LAK on r2SCAN geometries run on tin-doped P6₃mc InN with 1.39% substitution on the indium sublattice (4.5×10²⁰ dopant atoms/cm³), periodically repeated neutral dopants, lattice constants fixed at the undoped r2SCAN values, no SOC (remark: not checked against measurements) finished: doping-induced valence band edge shift (aligned at the host cores) = -0.024 eV, valence-band-edge spectral weight after doping = 99 %, proportion of the VBM wavefunction residing on Sn = 0.1 %, conduction-band shift ΔEc relative to the undoped crystal, aligned at the host cores = -0.042 eV, spectral weight PKm(k) of the conduction band edge state = 99 %, CBM weight on Sn = 0.8 %